Calculations on Na2AgF3 (#71) with r²SCAN yield a calculated band gap of 1.91 eV.
Calculations on Na3H2At (I4/mmm) (+1% biaxial strain in the (001) plane) with PBEsol yield a calculated band gap of 3.05 eV.